Formula & Case & Functional & Remark & Infrared intensity per cell for polarization perpendicular to the surface [km/mol] \\
\hline
clean Si(001)-2×1 & band of the scissor of PH2 bonded to Si (one mode per cell) at the reacting site after the step PH3(g) → PH2* + H* (at the two atoms of one dimer (bare Si and bare Ge)), 2.4 nm² cell & GGA-PBEsol & not checked against measurements; the product may have lower forms & 1.1 \\
alpha-cristobalite SiO$_2$ (101) surface carrying 4.9 × 10¹⁴ single silanols/cm² & band of the torsion of OH bonded to Mo (one mode per cell) at the reacting site after the step O-MoCl4* + H2O + H2O → O-MoCl3(OH)* + HCl + H2O (earlier: MoCl5 binds at O-H and loses Cl as HCl), slab model with a cell area of 1.6 nm² & rev-vdW-DF2 & not checked against measurements; the product may have lower forms & 47 \\
β-Si$_3$N$_4$(0001) with 6.0 NH$_2$/nm² and 6.0 NH/nm² & band of the bend of NH bonded to two Si (the lower in wavenumber of 2 such; one mode per cell) at the reacting site before the step N-H* + SiMe2(NMe2)2 → N-SiMe(NMe2)2* + CH4, slab model with a cell area of 1.5 nm² & rev-vdW-DF2 & not checked against measurements; less sure, as it couples to atoms that were held & 0.1 \\